Simulation summary

crystal  symmetry  system  functional  remark  substitution energy E_sub [eV]
SnMn3N  Pm-3m  substitutional sulfur on the nitrogen site, 1 out of 7  r2SCAN  doubtful  0.36